a tetragonal AlInAs2(100) [zincblende (110)]/cubic CdS(110) heterostructure was studied in r2SCAN+rVV10 with HSE06 band edges (remark: not checked against measurements), where its VBM of AlInAs2 relative to CdS equals 1.39 eV and its CBM of AlInAs2 relative to CdS equals 0.68 eV. Within r2SCAN+rVV10 with dielectric-dependent hybrid r2SCAN band edges, Fd-3m Si(100) on I-42d ZnSiAs2(100), fit 2 (remark: this method missed its lab check) is found to have a VBM of Si relative to ZnSiAs2 of -0.22 eV and a CBM of Si relative to ZnSiAs2 of -0.88 eV. amorphous Si0.8Hf0.2O2 on 4H-SiC was studied in r2SCAN with hybrid band edges (remark: a learned potential made the glass; this method failed a lab check: barrier for electrons), where its conduction band offset (Si0.8Hf0.2O2 relative to 4H-SiC) equals 2.40 eV. Ni3Si/AlN(10-10) was studied in r2SCAN with HSE06 band edges (remark: this method failed its lab check), where its n-type SBH equals 2.67 eV and its p-type SBH equals 2.94 eV. an interstitial hydrogen atom at the interface of InAs grown on (001)-oriented GaSb (1.33 × 10¹⁴ atoms per square centimeter) was studied in HSE06, where its energy of an interstitial in bulk GaSb relative to the main interface site equals 0.02 eV, its interstitial site energy at the interface, referenced to the main interface site equals 0.00 eV and its energy of an interstitial in bulk InAs relative to the main interface site equals 0.04 eV. Within r2SCAN+rVV10 with HSE06 band edges, a cubic AlP(100)/rosiaite-type PbSb2O6(10-12) heterostructure is found to have a VBM of AlP relative to PbSb2O6 of 0.93 eV and a CBM of AlP relative to PbSb2O6 of -0.02 eV. In0.125Al0.4375Ga0.4375As0.125P0.875/In0.25Ga0.75P0.6875Sb0.3125 on GaAs(001) was studied in HSE06 with spin–orbit coupling, where its CBM of In0.25Ga0.75P0.6875Sb0.3125 relative to In0.125Al0.4375Ga0.4375As0.125P0.875 equals 0.232 eV, its VBM of In0.125Al0.4375Ga0.4375As0.125P0.875 relative to In0.25Ga0.75P0.6875Sb0.3125 equals -0.815 eV, its theoretical E_g(In0.125Al0.4375Ga0.4375As0.125P0.875) equals 1.872 eV and its theoretical E_g(In0.25Ga0.75P0.6875Sb0.3125) equals 1.289 eV. Within r2SCAN+rVV10, Mo2C(110) (ζ-Fe2N type) covered by RuAl(110) is found to have a work of separation of 4.32 J m⁻², a work of adhesion (capped at twice the metal surface energy) of 4.32 J m⁻², a Young–Dupré contact angle of 53 degrees and an interlayer distance at the interface of 1.88 angstrom. a L-Mg2NF(001)/tetragonal PbTiO3(210) heterostructure was studied in r2SCAN+rVV10 with HSE06 band edges, where its VBM of Mg2NF relative to PbTiO3 equals 0.58 eV and its CBM of Mg2NF relative to PbTiO3 equals 1.39 eV. Within r2SCAN+rVV10, monoclinic TaSb2(20-1)/cubic BaTe(100) is found to have a d_min (film–substrate) of 3.64 angstrom and an interface dipole of 0.83 eV. Within r2SCAN with HSE06 band edges, Pd/InAs(001) (remark: this method failed a lab check: a barrier's change between two contacts on one III–V crystal; this method failed a lab check: a barrier's change between two nitrides or other such compounds on Si or Ge) is found to have an n-type SBH of -0.32 eV and a p-type SBH of 0.57 eV. orthorhombic CaAg(010)/cubic ZrO2(111) was studied in r2SCAN+rVV10, where its d_min (film–substrate) equals 2.17 angstrom and its interface dipole equals -0.51 eV.